crystal  case  functional  remark  result
amorphous InGaZnO4 surface with 6.9 OH groups per nm²  band of the Ga-O stretch of OH bonded to Ga and Mo (one mode per cell) at the reacting site before the step O-MoO2Cl* + H2O → O-MoO2(OH)* + HCl (earlier: MoO2Cl2 binds at O-H and loses Cl as HCl), slab model with a cell area of 1.2 nm²  r2SCAN+rVV10  not checked against measurements; one small patch, and a learned potential made the glass  IR intensity per cell with the field normal to the surface 20 km/mol
hydroxylated (101) face of α-cristobalite SiO2 with 4.9 OH nm⁻² present as single silanols  band of the O-H stretch of OH bonded to Si (the lower in wavenumber of 2 such; one mode per cell) at the reacting site after the step O-SiMe3* + Al2Me6 → O-Al2Me5* + SiMe4 (earlier: SiMe3(NMe2) binds at O-H and loses NMe2 as HNMe2), slab model with a cell area of 1.6 nm²  r2SCAN+rVV10  not checked against measurements; the product may have lower forms  IR intensity per cell with the field normal to the surface 23 km/mol
clean Ir(111) surface  band of the in-plane vibration of H bonded to three Ir (the highest in wavenumber of 3 such; 2 modes per cell) at the reacting site after the step SiH3* → SiH2* + H* (earlier: SiH4 dissociates at its bond to H), slab model with a cell area of 1.0 nm²  r2SCAN+rVV10  not checked against measurements; one H had left the Si atom beforehand, which the equation doesn't show; the product may have lower forms  IR intensity per cell with the field normal to the surface 1.2 km/mol
bare AlN(10-10)  band of the Al-O stretch of O bonded to Al and Mo (mixed with the Mo-O stretch of O bonded to Al and Mo; one mode per cell) at the reacting site after the step MoO2Cl2 → MoO2Cl* + Cl*, 0.9 nm² cell  PBEsol  not checked against measurements; the product may have lower forms  IR intensity per cell with the field normal to the surface 12 km/mol
amorphous HfO2 surface with 6.7 OH groups per nm²  band of the antisymmetric Si-C stretch of CH3 bonded to Si (mixed with the rock of CH3 bonded to Si; 2 modes per cell) at the reacting site after the step O-H* + SiMe3(NMe2) → O-SiMe3* + HNMe2, slab model with a cell area of 1.2 nm²  PBEsol  not checked against measurements; one small patch, and a learned potential made the glass; the product may have lower forms; rough, from few k-points  integrated IR absorption intensity per cell, summed over both in-plane polarisations 1.0 km/mol
hydroxylated α-Al2O3(0001) (15.3 bridging OH/nm²)  band of the bend of CH bonded to two C and Ru (mixed with the C-C stretch of CH2 bonded to two C; the 7th highest in wavenumber of 7 such; 3 modes per cell) at the reacting site after the step Ru(chd)(CO)3 → Ru(chd)(CO)2* + CO (chd = 1,3-cyclohexadiene), slab model with a cell area of 1.4 nm²  rev-vdW-DF2  not checked against measurements; the product may have lower forms  IR intensity per cell with the field normal to the surface 7.5 km/mol
β-Si3N4(0001) with 6.0 NH2 and 6.0 NH per nm²  band of the wag of NH2 bonded to Hf and Si (the highest in wavenumber of 3 such; one mode per cell) at the reacting site after the step N-HfCl3* + N2H4 → N-HfCl2(NHNH2)* + HCl (earlier: HfCl4 binds at N-H and loses Cl as HCl), 1.5 nm² cell  rev-vdW-DF2  not checked against measurements; the product may have lower forms  IR intensity per cell with the field normal to the surface 21 km/mol
W(110) with 0.5 ML O in threefold hollows, (2×1)  band of the C-H stretch of CH3 bonded to N (mixed with the symmetric C-H stretch of CH3 bonded to Si; the higher in wavenumber of 2 such; one mode per cell) at the reacting site after the step SiMe3(NMe2) → SiMe3* + NMe2*, slab model with a cell area of 1.1 nm²  r2SCAN+rVV10  not checked against measurements; the product may have lower forms  IR intensity per cell with the field normal to the surface 15 km/mol
Si0.5Ge0.5(100)-(2×1) with the single dangling bond of every dimer atom passivated by H  band of the Hf-Si stretch of Si bonded to three Ge and Hf (mixed with the motion of the slab's own bonds; one mode per cell) at the reacting site after the step Si-H* + HfCl4 → Si-HfCl3* + HCl, slab model with a cell area of 1.2 nm²  r2SCAN+rVV10  not checked against measurements; one random arrangement of the alloy; the product may have lower forms; less sure, as it couples to atoms that were held  IR intensity per cell with the field normal to the surface 7.4 km/mol
hydroxylated monoclinic ZrO2(001), with 7.5 bridging OH per nm²  band of the bend of OH bonded to two Zr (the 3rd highest in wavenumber of 3 such; 2 modes per cell) at the reacting site before the step O-H* + HfCl4 → O-HfCl3* + HCl, 1.1 nm² cell  r2SCAN+rVV10  not checked against measurements; less sure, as it couples to atoms that were held  IR intensity per cell with the field normal to the surface 53 km/mol
clean Ru(0001) surface  band of the symmetric C-H stretch of CH3 bonded to In (2 modes per cell) at the reacting site after the step InMe3 → InMe2* + Me*, slab model with a cell area of 1.0 nm²  PBEsol  not checked against measurements; the product may have lower forms  IR intensity per cell with the field normal to the surface 10 km/mol
otherwise H-covered Si(110)  band of the Si-H stretch of SiH2 bonded to two Si (2 modes per cell) at the reacting site before the step Si2H5* → SiH* + SiH4(g) (at two bonded surface atoms (Si-Si2H5 and Si-H)), 1.3 nm² cell  r2SCAN+rVV10  not checked against measurements  IR intensity per cell with the field normal to the surface 2.8 km/mol
clean Mo(110) surface  band of the skeletal bend at CH bonded to two C and two Mo (mixed with the bend of CH bonded to two C and two Mo; the higher in wavenumber of 2 such; one mode per cell) at the reacting site before the step C5H5* → C5H4* + H* (earlier: Cp is adsorbed alone), slab model with a cell area of 1.1 nm²  rev-vdW-DF2  not checked against measurements  IR intensity per cell with the field normal to the surface 0.0 km/mol
bare Cu(100)  band of the Cu-O stretch of O bonded to Cu and Mo (one mode per cell) at the reacting site after the step MoO2Cl2 → MoO2Cl* + Cl*, 1.0 nm² cell  r2SCAN+rVV10  not checked against measurements; the product may have lower forms  IR intensity per cell with the field normal to the surface 0.8 km/mol
clean Al(111) surface  band of the Al-Mo stretch of Mo bonded to three Al, two Cl and two O (mixed with the motion of the slab's own bonds; one mode per cell) at the reacting site after the step MoO2Cl2 → MoO2Cl* + Cl*, slab model with a cell area of 1.1 nm²  r2SCAN+rVV10  not checked against measurements; this method's intensities are noisy here, and weak ones by twofold or more; the product may have lower forms; less sure, as it couples to atoms that were held  IR intensity per cell with the field normal to the surface 0.0 km/mol
(10-10) surface of GaN with one NH2 group bonded to each outermost gallium and one hydrogen atom to each outermost nitrogen  band of the N-H stretch of weakly hydrogen-bonded NH bonded to three Ga (one mode per cell) at the reacting site before the step N-H* + HfCl4 → N-HfCl3* + HCl, slab model with a cell area of 1.0 nm²  r2SCAN+rVV10  not checked against measurements  IR intensity per cell with the field normal to the surface 9.4 km/mol